Calculated properties

Compound  Space group  System  Functional  Result
Zr3Ta5C8  Cm  neutral O interstitial, 48-atom cell  HSE06 hybrid DFT  density of states within about 0.4 eV of the Fermi level 0.217 states/eV per atom
InCu3O6  #65  Zn replacing Cu (4-fold site), 1 out of 9  HSE06 hybrid DFT  density of states within about 0.4 eV of the Fermi level 0.008 states/eV per atom; net spin moment of the cell 11 μB; largest spin moment on one atom 1.082 μB
AlPd2Ba  #166  Ga replacing Al, 1 out of 8  AM05  density of states within about 0.4 eV of the Fermi level 0.470 states/eV per atom
Ge2SbSe3  #2  As replacing Ge (3-fold site), 1 out of 12  rVV10  density of states within about 0.4 eV of the Fermi level 0.217 states/eV per atom
θ-Ga2Cu  -  Ni replacing Cu, 1 out of 8  WC  density of states within about 0.4 eV of the Fermi level 0.273 states/eV per atom
IrScO4  #14  -  BLYP  density of states within about 0.4 eV of the Fermi level 0.585 states/eV per atom
Ga2Hf6N  #164  -  r2SCAN meta-GGA  density of states within about 0.4 eV of the Fermi level 0.731 states/eV per atom
zirconium disilicide (ZrSi2)  #11  -  vdW-DF2  density of states within about 0.4 eV of the Fermi level 0.316 states/eV per atom
Pt5SSe8Te  #156  neutral Pt vacancy defect (site 5 of 5), 45-atom host supercell  optB88-vdW  density of states within about 0.4 eV of the Fermi level 0.309 states/eV per atom
Au5MgAs  #123  -  mBEEF  density of states within about 0.4 eV of the Fermi level 0.356 states/eV per atom
Al5Cu2Ag  #8  -  r2SCAN meta-GGA  density of states within about 0.4 eV of the Fermi level 0.274 states/eV per atom
CuCo4Ti3  #166  Fe replacing Co (next to 6 Co, 3 Cu and 5 Ti), 1 out of 16  r2SCAN+rVV10  density of states within about 0.4 eV of the Fermi level 0.668 states/eV per atom
purple plague (gold dialuminide)  -  -  DFT-LDA  density of states within about 0.4 eV of the Fermi level 0.293 states/eV per atom
dicalcium cuprate (Ca2CuO3)  #71  -  vdW-DF-cx  density of states within about 0.4 eV of the Fermi level 0.129 states/eV per atom
PtPdTeSe3  Pc  -  DFT (PBEsol)  density of states within about 0.4 eV of the Fermi level 0.311 states/eV per atom
RuNiBaGe2  #119  -  DFT (PBEsol)  density of states within about 0.4 eV of the Fermi level 0.402 states/eV per atom